{"compound": "(110) ScCrO₄ surface", "space_group": "I4₁/amd, #141", "system": "9.5-Å-thick slab", "method": "hybrid DFT (HSE06)", "conduction band minimum below the vacuum level [eV]": 4.6}
{"compound": "TlMnVCl6", "space_group": "P312", "system": "(11-20) surface, 6.3 Å film", "method": "DFT (r2SCAN)", "net magnetic moment μ [μ_B/atom]": 0.8}
{"compound": "Ge", "space_group": "P4₃2₁2, #96", "system": "substitutional selenium atom (Se_Ge) (site 1 of 2), 1 in every 48 substituted", "method": "DFT (r2SCAN)", "lattice constant a [angstrom]": 5.964, "lattice constant c [angstrom]": 7.142, "average nearest-neighbor distance at the 4-coordinate dopant site [angstrom]": 2.631, "relative variation of the volume per atom [%]": 0.899}
{"compound": "ScHfMn₄", "space_group": "F4̄3m, #216", "system": "vanadium incorporated on the manganese sublattice, 1 in every 16 substituted", "method": "DFT (r2SCAN)", "remark": "doubtful: it includes the strain energy of another functional's geometry", "substitution energy E_sub [eV]": -1.5}
{"compound": "(100) perovskite YRuO₃ surface", "system": "8.7-Å-thick slab", "method": "DFT (r2SCAN)", "ionization energy [eV]": 4.3}
{"compound": "karrooite (MgTi₂O₅)", "system": "gallium incorporated on the magnesium sublattice (Ga_Mg), 1 in every 6 substituted", "method": "hybrid DFT (HSE06)", "remark": "doubtful: a hybrid seldom loses a moment, so this one has probably kept a false state from its start", "calculated maximum bandgap in the neighbourhood of the Fermi energy [eV]": 4.410, "calculated HOMO-LUMO energy gap ΔE_HL [eV]": 0.000, "total magnetic moment per cell [μ_B]": 0.000, "maximum local spin moment [μ_B]": 0.000, "experiment": "undoped MgTi2O5 (Cmcm): band gap 3.6 eV (298 K)"}
{"compound": "La6RhCo2", "space_group": "P-31m", "system": "(11-20) surface, 7.0 Å film", "method": "AM05", "mean density of states in a window of roughly ±0.2 eV centred on E_F [states/eV per atom]": 1.214}
{"compound": "(112̄0) Ni₃Si₄ surface", "space_group": "R3̄m, #166", "system": "7.2-Å-thick slab", "method": "DFT (PBEsol)", "surface formation energy [J m-2]": 1.9}
{"compound": "SrNb₅O₈", "space_group": "P4/m, #83", "system": "neutral boron in an interstitial position (Bᵢ), 28-atom cell, chemical potentials of the pure elements", "method": "hybrid DFT (HSE06)", "remark": "doubtful: it includes the strain energy of another functional's geometry", "E_form [eV]": -0.2}
{"compound": "MgPt₂Si₂", "space_group": "C2/m, #12", "method": "r2SCAN+SOC", "average volume per atom [A^3/atom]": 16}
{"compound": "(100) BaIn₂Te₄ surface", "space_group": "I422, #97", "system": "4.2-Å-thick slab", "method": "DFT (LDA)", "remark": "doubtful: it includes the strain energy of another functional's geometry", "surface formation energy [J m-2]": 0.3}
{"compound": "ordered Mg₀.₂Zn₀.₈", "space_group": "C2/m, #12", "system": "neutral antisite zinc on the magnesium sublattice (Zn_Mg), supercell of 30 atoms", "method": "DFT (PBEsol)", "mean density of states in a window of roughly ±0.4 eV centred on E_F [states/eV per atom]": 0.306}
{"compound": "GdFeSi", "space_group": "P4/nmm, #129", "system": "neutral iron monovacancy (V_Fe), 24-atom cell, chemical potentials of the pure elements", "method": "DFT (r2SCAN)", "remark": "doubtful", "E_form [eV]": 0.2}
{"compound": "KNOF2", "space_group": "Pnma", "system": "(100) surface, 13.8 Å film", "method": "hybrid DFT (HSE06)", "ionization energy [eV]": 7.9}
{"compound": "(110) Ti₃Fe₂Pd surface", "space_group": "P4/mmm, #123", "system": "10.1-Å-thick slab", "method": "DFT (r2SCAN)", "mean density of states in a window of roughly ±0.2 eV centred on E_F [states/eV per atom]": 0.703}
{"compound": "La₂RuNi₃", "space_group": "R3̄m, #166", "system": "calcium incorporated on the lanthanum sublattice (Ca_La), 1 in every 8 substituted", "method": "r2SCAN-L", "remark": "doubtful: it includes the strain energy of another functional's geometry", "substitution energy E_sub [eV]": 0.5}
{"compound": "TiSi₂", "space_group": "P3₂12, #153", "system": "tantalum incorporated on the titanium sublattice (Ta_Ti), 1 in every 9 substituted", "method": "DFT (LDA)", "mean density of states in a window of roughly ±0.4 eV centred on E_F [states/eV per atom]": 0.392}
{"compound": "(100) MgAuZn₂ surface", "space_group": "I4̄m2, #119", "system": "6.1-Å-thick slab", "method": "rev-vdW-DF2", "remark": "doubtful", "mean density of states in a window of roughly ±0.2 eV centred on E_F [states/eV per atom]": 0.425}
{"compound": "Y4CuZn2Ga", "space_group": "R-3m", "system": "(11-20) surface, 4.9 Å film", "method": "DFT (PBEsol)", "work function [eV]": 3.4}
{"compound": "(101) RhCo₂Ni₂Al₅ surface", "space_group": "P4/mmm, #123", "system": "11.2-Å-thick slab", "method": "DFT (PBEsol)", "work function [eV]": 4.3}
{"compound": "LaRu₂Sb₂", "system": "(101)-oriented slab, thickness ≈ 8 Å, indices referred to the ordered cell, Bi substituted for the outermost Sb", "method": "hybrid DFT (HSE06)", "work function [eV]": 4.3}
{"compound": "(001) V₂WSi₆ surface", "space_group": "C222, #21", "system": "6.4-Å-thick slab", "method": "DFT (r2SCAN)", "work function [eV]": 4.2}
{"compound": "wurtzite AlN", "space_group": "P6₃mc, #186", "system": "nickel incorporated on the aluminum sublattice (Ni_Al), 1 in every 36 substituted", "method": "DFT (PBEsol)", "calculated HOMO-LUMO energy gap ΔE_HL [eV]": 0.866}
{"compound": "U2Ni2Sn", "space_group": "P4/mbm", "method": "PBEsol+SOC", "net magnetic moment μ [μ_B/atom]": 0.3}